Calculated properties

CaPbTi₂O₆ (Pmm2), -2.25% uniaxial strain along [010]
functional: PBEsol
cell length a: 3.746 Å
cell parameter along the b axis: 7.402 Å
c: 4.593 Å
crystallographic density D_x: 5.724 g/cm^3
⟨d_NN⟩: 1.954 Å
shortest O–neighbor distance in the first coordination shell: 1.754 Å

AlB5As6 (Amm2)
functional: PBE+D3(BJ)
E_form: 0.51 eV atom⁻¹